Task: estimate the GAM result for SnPb$_{3}$Se$_{4}$ in C2/m.
Answer: volume 32.0 Å³/atom

Q: What does SevenNet-0 (machine-learned potential) give for CuGePSe in R3m?
A: The volume is 21.1 Å³/atom.

Task: estimate the TPSS result for GaMo$_{2}$C in R3m.
Answer: volume 13.1 Å³/atom

Task: estimate the r2SCAN meta-GGA result for Co$_{5}$Rh in P4/mmm.
Answer: volume 11.5 Å³/atom